{"compound": "Al5GaN6", "space_group": "P31m", "system": "(10-10) surface, 4.7 Å film", "method": "DFT (PBEsol)", "avg. NN distance r_NN [angstrom]": 1.831, "slab thickness d between the centres of the outermost atoms [angstrom]": 3.234, "smallest interatomic separation [angstrom]": 1.795}
{"compound": "TaWMoP₃", "space_group": "Pm", "method": "DFT (PBEsol)", "mean density of states in a window of roughly ±0.4 eV centred on E_F [states/eV per atom]": 0.401}
{"compound": "HfTi₂NbN₄", "space_group": "P3m1", "system": "Zr_{Ti} center (site 1 of 2), 1 in 8", "method": "DFT (PBEsol)", "mean density of states in a window of roughly ±0.4 eV centred on E_F [states/eV per atom]": 0.390}
{"compound": "MnS", "space_group": "R3̄m", "system": "Se_{S} center, 1 in 14", "method": "DFT (PBE)", "total spin moment per cell [Bohr magnetons]": 0.000, "maximum local spin moment [Bohr magnetons]": 3.965}